Calculated properties

crystal & symmetry & system & method & result \\
\hline
Ga2Zn & C2/m & - & HISS+SOC & density of states within about 0.2 eV of the Fermi energy 0.287 states/eV per atom \\
Au3Cu5 & Cmmm & - & rev-vdW-DF2 & density of states within about 0.2 eV of the Fermi energy 0.296 states/eV per atom \\
NbO & P4/nmm & - & DFT-PBEsol & density of states within about 0.2 eV of the Fermi energy 0.705 states/eV per atom; mean Fermi speed 3.511 10⁵ m/s \\
AlPd2Cu & Fm-3m & - & DFT-r2SCAN & density of states within about 0.2 eV of the Fermi energy 0.398 states/eV per atom; mean Fermi speed 7.669 10⁵ m/s \\
Hf2SnS4TeSe & Cm & applied [100]–[010] shear of +2.25% & rev-vdW-DF2 & density of states within about 0.2 eV of the Fermi energy 0.237 states/eV per atom; shear stress τ 0.239 GPa \\
Cu3PTe4 & P-43m & - & optB86b-vdW & density of states within about 0.2 eV of the Fermi energy 0.422 states/eV per atom \\
TiNiPd2 & P4/mmm & P = 3 GPa & r²SCAN+rVV10 & density of states within about 0.2 eV of the Fermi energy 0.411 states/eV per atom; mean Fermi speed 2.385 10⁵ m/s \\
1T-TaS2 & - & biaxially strained by +1.2% in the (0001) plane & TM & density of states within about 0.2 eV of the Fermi energy 0.562 states/eV per atom; mean Fermi speed 4.884 10⁵ m/s \\
V2PtS4Se2 & C2/m & - & r²SCAN+D3(BJ) & density of states within about 0.2 eV of the Fermi energy 0.341 states/eV per atom; electron spin polarization in an energy window around EF 54.20 %; largest local spin magnetic moment μ_spin 1.218 Bohr magnetons \\
SrCaCu2 & Amm2 & - & DFT-PBEsol & density of states within about 0.2 eV of the Fermi energy 0.550 states/eV per atom; mean Fermi speed 5.120 10⁵ m/s; G_Hill 17.89 GPa; Young's modulus E in the Hill approximation 45.76 GPa; direction-averaged Drude plasma frequency 4.408 eV; direction-averaged ρλ 15.41 10⁻¹⁶ Ω m² \\
RhCu & P4mm & - & DFT-HSE06 & density of states within about 0.2 eV of the Fermi energy 0.776 states/eV per atom \\
MnNi3Ga2 & P-3m1 & biaxially strained by -0.75% in the (0001) plane & PBEsol+SOC & density of states within about 0.2 eV of the Fermi energy 0.602 states/eV per atom; largest local spin magnetic moment μ_spin 3.308 Bohr magnetons; highest atom-resolved orbital moment mL in absolute value 0.015 Bohr magnetons \\
YMn2Ga2C & P4/mmm & - & HISS & density of states within about 0.2 eV of the Fermi energy 0.299 states/eV per atom; electron spin polarization in an energy window around EF -10.92 %; largest local spin magnetic moment μ_spin 3.510 Bohr magnetons \\
Nb2RuAg & P4/mmm & - & MS-PBEl & density of states within about 0.2 eV of the Fermi energy 0.773 states/eV per atom; mean Fermi speed 4.980 10⁵ m/s \\
ZrAu2Zn & Fm-3m & - & SOGGA & density of states within about 0.2 eV of the Fermi energy 0.394 states/eV per atom; mean Fermi speed 6.849 10⁵ m/s; direction-averaged Drude plasma frequency 5.467 eV; direction-averaged ρλ 12.16 10⁻¹⁶ Ω m² \\
Pt2AgSn & Fm-3m & - & DFT-PBEsol & density of states within about 0.2 eV of the Fermi energy 0.407 states/eV per atom; mean Fermi speed 9.124 10⁵ m/s; direction-averaged Drude plasma frequency 7.750 eV; direction-averaged ρλ 8.027 10⁻¹⁶ Ω m² \\
NiAgBi4 & P4/mmm & - & DFT-HSE06 & density of states within about 0.2 eV of the Fermi energy 0.376 states/eV per atom \\
Hf2TaW2N5 & P3m1 & - & DFT-HSE06 & density of states within about 0.2 eV of the Fermi energy 0.231 states/eV per atom \\
Ag2RhCu & P4mm & on the lattice of Ir2RhCu & r²SCAN+SOC & density of states within about 0.2 eV of the Fermi energy 0.833 states/eV per atom \\
Ba2PtZn & Amm2 & using the Sr2PtZn cell parameters & DFT-r2SCAN & density of states within about 0.2 eV of the Fermi energy 0.771 states/eV per atom; mean Fermi speed 3.489 10⁵ m/s; direction-averaged Drude plasma frequency 3.504 eV; direction-averaged ρλ 17.76 10⁻¹⁶ Ω m² \\
VGeAs & I4mm & - & SCAN & density of states within about 0.2 eV of the Fermi energy 0.498 states/eV per atom; mean Fermi speed 3.302 10⁵ m/s \\
Zr2InAlC & P4/mmm & - & rMS-RPBEl & density of states within about 0.2 eV of the Fermi energy 0.631 states/eV per atom \\
HfNb2Al & P4/mmm & - & WC & density of states within about 0.2 eV of the Fermi energy 0.961 states/eV per atom; mean Fermi speed 3.128 10⁵ m/s \\
CaZrCo2 & P4/mmm & - & DFT-HSE06 & density of states within about 0.2 eV of the Fermi energy 0.625 states/eV per atom; electron spin polarization in an energy window around EF -23.67 %; largest local spin magnetic moment μ_spin 1.742 Bohr magnetons \\